We ran r2SCAN+D3(BJ)-ATM+SOC on the (100) surface plane of monoclinic magnesium gallium arsenide (MgGaAs) in #5 (11.1 Å thick) (remark: doubtful: it includes the strain energy of another functional's geometry) and found that its surface energy is 0.66 J m⁻².
When Ag_{Rh} (11-fold site) in tetragonal zirconium rhodium silicide (ZrRh₅Si) in #123 (sublattice concentration 1/20) is calculated with PET-OMat-S (machine-learned potential), the substitution energy E_sub is 0.89 eV.
When rhombohedral ClH₂La in #166 is calculated with PET-OMat-S+D3(BJ) (machine-learned potential), the volume per atom is 16.8 Å^3/atom.
When Si_{Al} in hexagonal HfCu₂Al intermetallic in #194 (sublattice concentration 1/8) is calculated with DFT (LDA) (remark: doubtful: it includes the strain energy of another functional's geometry), the substitution energy E_sub is -0.12 eV.
We ran PET-OMat-S (machine-learned potential) on Hf4Ni4Al2SbAs in I-4 and found that its enthalpy of formation is -0.66 eV atom⁻¹.
When a freestanding sheet of monoclinic PtS₃Se₇Sn₄ in #8 (2L) is calculated with HISS (remark: doubtful), the ionization potential is 6.85 eV.
When v_{Nb}⁰ in tetragonal Nb₂VPd₉ intermetallic in #123 (24-atom simulation cell, with respect to the elemental phases) is calculated with DFT-PBEsol, the energy of formation is 1.20 eV.
When a neutral Mn vacancy in MnNi2Al4 in R-3m (28-atom cell, from the pure elements) is calculated with DFT-HSE06 (remark: doubtful: it includes the strain energy of another functional's geometry), the energy of formation is 0.26 eV.
We ran DFT-r2SCAN on tetragonal Mo₈Ru intermetallic in #139 and found that its cell parameter a is 9.412 Å and its c is 3.141 Å.
When CdSnAsSb in I212121 is calculated with PET-OMAD-S+D3(BJ) (machine-learned potential), the enthalpy of formation is 0.04 eV atom⁻¹.
We ran r2SCAN+rVV10 on L12 FePd₃ in #221 and found that its DOS within ~0.4 eV of EF is 0.719 states/eV per atom, its spin polarization ratio near the Fermi energy is -42.68 % and its maximum spin magnetic moment on a single atom is 3.585 μB. Experimentally, it has an ordered moment of 2.7 μB (Cu3Au type, for Fe).
We ran DFT-r2SCAN on a neutral S vacancy in CsScS2 in R-3m (28-atom cell) (remark: doubtful: the moment doesn't fit the electron count, so bands are partly filled on this k-mesh) and found that its calculated largest energy gap near the Fermi level is 1.864 eV and its calculated E_gap (HOMO-LUMO) is 0.000 eV.
We ran SevenNet-0 (machine-learned potential) on rhombohedral actinium copper fluoride (AcCuF₆) in #166 (remark: without LO-TO splitting) and found that its top zone-centre optical mode is 470 cm⁻¹.
We ran DFT-HSE06 on orthorhombic Y₄Co₃Ga intermetallic in #25 and found that its DOS within ~0.4 eV of EF is 0.578 states/eV per atom, its spin polarization ratio near the Fermi energy is -17.98 % and its maximum spin magnetic moment on a single atom is 1.727 μB.
When V_{Zn}⁰ (site 2 of 3) in hexagonal Zn₇Al intermetallic in #187 (48-site supercell) is calculated with DFT-HSE06, the DOS within ~0.4 eV of EF is 0.181 states/eV per atom.
When monoclinic Br₆ClIMg₂Rb₄ in #12 is calculated with DFT-r2SCAN, the volume per atom is 35.1 Å^3/atom.